{"compound": "Zr4MnSi", "space_group": "P4/mcc", "system": "(100) surface", "method": "DFT (r2SCAN)", "vacuum work function [eV]": 4.03}
{"compound": "Ni2 Pd3 (0001)", "space_group": "R-3m", "method": "DFT (r2SCAN)", "vacuum work function [eV]": 4.64}
{"compound": "Ba2 Ni2 O5", "space_group": "R-3m", "method": "r2SCAN+U", "maximum local moment m_max [μ_B]": 1.73, "magnetization [T]": 0.00, "energy of the lowest non-ferromagnetic order relative to the ferromagnetic state [meV per magnetic atom]": -334}
{"compound": "CaPbO3", "space_group": "Pnma", "method": "DD-r2SCANH with spin-orbit coupling", "minimum direct energy gap less the fundamental gap with the dielectric-dependent hybrid DD-r²SCANH [eV]": 0.00}
{"compound": "N2 Ta1 Zn1", "space_group": "R3m", "method": "DFT (r2SCAN)", "cell volume per atom [Å³/atom]": 12.4}
{"compound": "Sc4As3", "space_group": "P4/nmm", "system": "(111) surface", "method": "r2SCAN+rVV10", "vacuum work function [eV]": 3.73}
{"compound": "Al1 Pt1 Si1", "space_group": "F-43m", "method": "DFT (r2SCAN)", "magnetic moment per atom [Bohr magnetons per atom]": 0.00}
{"compound": "VCu2Zn", "space_group": "P4/m", "method": "DFT (r2SCAN)", "maximum local moment m_max [μ_B]": 1.08, "magnetization [T]": 0.00, "modulus of the electron spin polarization P(E_F) [%]": 0.00, "energy of the lowest non-ferromagnetic order relative to the ferromagnetic state [meV per magnetic atom]": -11}
{"compound": "Al3 O6 Y1", "space_group": "Pmc21", "method": "DFT (r2SCAN)", "mass density [g/cm³]": 4.69, "decomposition energy ΔE_d (compound minus competing phases) [meV per atom]": 188, "cohesive energy (E_coh) [eV atom⁻¹]": 6.49}
{"compound": "Ca1 F7 Ni1 Y1", "space_group": "P21", "method": "r2SCAN+U", "enthalpy of formation [eV atom⁻¹]": -3.73}
{"compound": "Li6Mn2O5F3", "space_group": "Cc", "method": "hybrid DFT (HSE06)", "calculated minimum direct energy gap [eV]": 2.81, "mass density [g/cm³]": 3.54, "decomposition energy ΔE_d (compound minus competing phases) [meV per atom]": 65}
{"compound": "Bi1 O4 Ru1", "space_group": "C2", "method": "r2SCAN+rVV10", "energy lowering from the trial's own spin structure to the most stable one found, whether collinear or non-collinear [meV per magnetic atom]": 0.0, "energy gain of noncollinear order at fixed geometry [meV per magnetic atom]": 0.0, "noncollinear stabilization energy relative to the most stable collinear configuration [meV per magnetic atom]": 0.0, "noncoplanar stabilization energy relative to the most stable coplanar or collinear spin configuration [meV per magnetic atom]": 0.0, "E_FM − E_min (minimum over collinear and non-collinear orders) [meV per magnetic atom]": 107, "magnetisation μ₀M with spins free to rotate [T]": 0.00}
{"compound": "Sb2SeBr", "space_group": "R-3m", "method": "r2SCAN+D4", "incompressibility [GPa]": 22}
{"compound": "N6 W5", "space_group": "P63/mcm", "system": "nonmagnetic calculation", "method": "DFT (r2SCAN)", "enthalpy of formation [eV atom⁻¹]": -0.51}
{"compound": "elpasolite Rb2NaAlF6", "method": "DFT (r2SCAN)", "mass density [g/cm³]": 3.93, "decomposition energy ΔE_d (compound minus competing phases) [meV per atom]": -46, "cohesive energy (E_coh) [eV atom⁻¹]": 4.60}
{"compound": "Mo1 N5 Ta2", "space_group": "C2", "method": "DFT (r2SCAN)", "cell volume per atom [Å³/atom]": 12.5}
{"compound": "Cr1 N2 W1", "space_group": "Amm2", "method": "DFT (r2SCAN)", "cell volume per atom [Å³/atom]": 10.2}
{"compound": "Sr2MnAuTe2F3", "space_group": "R-3m", "method": "r2SCAN+rVV10", "incompressibility [GPa]": 44}
{"compound": "Al2 Hf3 N5", "space_group": "R3m", "method": "DFT (r2SCAN)", "decomposition energy ΔE_d (compound minus competing phases) [meV per atom]": 149, "density of states at the Fermi level [per eV per atom]": 0.24}
{"compound": "C3 Mn5 Mo1", "space_group": "Cm", "system": "double counting: fixed, bands: pbesol, kelvin: 600", "method": "PBEsol+DMFT at 600 K with a fixed double counting, paramagnetic", "charge gap of the paramagnetic DMFT solution [eV]": 0.0, "largest PM-state long-lived site magnetic moment along one axis calculated with DMFT [μ_B]": 1.93, "maximum DMFT instantaneous local moment √⟨m_z²⟩ [μ_B]": 2.65}
{"compound": "Fe1 Ru2", "space_group": "Cmcm", "method": "DFT (r2SCAN)", "enthalpy of formation [eV atom⁻¹]": 0.09}
{"compound": "Al2 O8 Si1 Zn3", "space_group": "C2/m", "method": "hybrid DFT (HSE06)", "calculated minimum direct energy gap [eV]": 4.69}
{"compound": "Gd3 In5 O12", "space_group": "P-6m2", "method": "DFT (r2SCAN)", "remark": "the magnetic order is undecided", "magnetic moment per atom [Bohr magnetons per atom]": 1.05}
{"compound": "Al1 H6 O12 P3 (11-20)", "space_group": "R3c", "method": "r2SCAN+rVV10", "surface formation energy [J m⁻²]": 0.28}
{"compound": "Nb1 O5 V1", "space_group": "Cm", "method": "DFT (r2SCAN)", "enthalpy of formation [eV atom⁻¹]": -2.65}
{"compound": "Ba1 Te4 Ti2 (100)", "space_group": "C2/m", "method": "DFT (r2SCAN)", "surface formation energy [J m⁻²]": 0.43}
{"compound": "Cu3 O6 V2", "space_group": "C2/m", "method": "r2SCAN+U", "cell volume per atom [Å³/atom]": 10.6}
{"compound": "CuNiRu2O6", "space_group": "Pc", "method": "r2SCAN+U", "enthalpy of formation [eV atom⁻¹]": -1.12}
{"compound": "Cu2 Hg1 Ru1 Se4", "space_group": "I-42m", "method": "r2SCAN+rVV10", "enthalpy of formation [eV atom⁻¹]": -0.13}
{"compound": "Ir3 Pt3 Zr2", "space_group": "P4mm", "method": "DFT (r2SCAN)", "incompressibility [GPa]": 265}
{"compound": "Bi2Ni2O5", "space_group": "P-1", "method": "r2SCAN+U+rVV10", "enthalpy of formation [eV atom⁻¹]": -1.20}
{"compound": "Al1 In1 Li2 Te4", "space_group": "Pc", "method": "r2SCAN+rVV10", "mass density [g/cm³]": 4.43, "decomposition energy ΔE_d (compound minus competing phases) [meV per atom]": 2, "cohesive energy (E_coh) [eV atom⁻¹]": 3.24}